DFT results

[HSE06 hybrid DFT] Zr7C3N4 in Cm, Si substituting for C (site 2 of 3), 1 in 9: D(E) averaged from about 0.4 eV below to about 0.4 eV above E_F = 0.202 states/eV per atom
[r2SCAN-L] TiCrN in No. 129: D(E) averaged from about 0.4 eV below to about 0.4 eV above E_F = 0.546 states/eV per atom